N in Immm, #71; HSE06+BSE; binding energy of the lowest zero-momentum exciton 6.397 eV; first bright exciton energy EX 7.637 eV; RI at 589 nm (incl. excitons) 1.397 [observed: N2 (solid): refractive index 1.22 (4 K)]
Al1 O4 P1 in P2_1, #4, biaxially strained by +2.4% in the (001) plane; HSE06+BSE; binding energy of the lowest zero-momentum exciton 1.498 eV; RI at 589 nm (incl. excitons) 1.500 [observed: unstrained Al1 O4 P1 (berlinite, P3121): refractive index 1.524 (at 589 nm)]
Ge1 O8 Ti1 Zr2 in Imm2, #44; HSE06+BSE; binding energy of the lowest zero-momentum exciton 0.462 eV; RI at 589 nm (incl. excitons) 2.286
ilmenite-type NaNbO3 in R-3, #148, biaxially strained by +2% in the (0001) plane; HSE06+BSE; binding energy of the lowest zero-momentum exciton 1.264 eV; first bright exciton energy EX 4.383 eV; RI at 589 nm (incl. excitons) 2.124